Computed values

orthorhombic TaSr2LiO5 (Imma) by HSEsol -> calculated energy gap 2.36 eV
monoclinic Th12AlCs23Se36 (Cm) by HSEsol -> calculated band gap including spin-orbit coupling 1.54 eV, theoretical density 5.46 g/cm^3, signed distance to the hull of all other phases (positive above) 20 meV atom⁻¹
Ca5Ga6O14 (Cm) by r2SCAN -> formation energy -2.59 eV/atom
orthorhombic PdO2 (Pnnm) by HSE06 -> calculated smallest direct gap 2.43 eV
2H-TaSe2 (P63/mmc) by r2SCAN -> calculated smallest direct gap 0.29 eV
NiPd3Si4 (P21/m), (016) surface, no spin by r2SCAN -> E_surf 1.40 J/m2
orthorhombic PdCs2Te2 (Immm) by r2SCAN -> high-frequency dielectric constant ε_∞ (r2SCAN) 6.57
(0001)-oriented trigonal Al5GeSe4 surface (P31m) by r2SCAN -> E_surf 0.03 J/m2
(0001)-oriented trigonal Hf8PdC4Br8 surface (P3m1) by the study of adsorption in HSE06+D4 (starting from r²SCAN's structures) -> energy change on hydrogen adsorption using the HSE06 hybrid functional with Grimme's D4 dispersion 0.65 eV
orthorhombic CaSiO3 (Cmcm) by the study of doping limits (r²SCAN, against HSE06's band edges) -> E_F − E_V at the p-type doping limit 1.08 eV
hexagonal MnNd3Si5 (P-62m) by r2SCAN -> shear modulus G 67 GPa, Young's modulus 161 GPa
(310)-oriented tetragonal Th2CaGe2 surface (P4/mbm) by r2SCAN -> electron work function 3.27 eV
rhombohedral Sc2S3 (R-3c) by r2SCAN -> theoretical density 2.92 g/cm^3, cohesive energy per atom 5.54 eV/atom [measured: Sc2S3 (Fddd): cohesive energy 5.71 eV per atom (heats of formation); Sc2S3 (orthorhombic, Fddd): density 2.91 g/cm³ (298 K)]
rhombohedral MoTa2Te2S4 (R-3m) by r²SCAN+rVV10 -> shear modulus G 29 GPa, Young's modulus 72 GPa
orthorhombic AuMnB (Cmcm) by r2SCAN -> maximum local moment m_max 3.24 μB, magnetization 0.00 T, Fermi-level spin polarization magnitude 0.00 %, energetic preference for ferromagnetism over the lowest-lying alternative ordering -15 meV per magnetic atom
CsNdMgTe3 (Cmcm), (010) surface by band alignment in G0W0 (on r²SCAN's bands) (remark: 4f levels left out) -> ionization energy (G0W0) 4.28 eV, E_vac − E_CBM (G0W0, most stable face) 1.30 eV